DFT results

r2SCAN+rVV10 predicts that La3ZnAlSe7 [P63] has a m$_e$* (DOS) of 2.4 mₑ, an effective density of states at the conduction band edge at 300 K of 9.1e+19 per cm³, an energy separation to the next conduction band of 0.14 eV, a hole mass of 1.0 mₑ, a hole DOS mass m$_{dh}$ of 1.3 mₑ and a N$_V$ (300 K) of 3.6e+19 per cm³.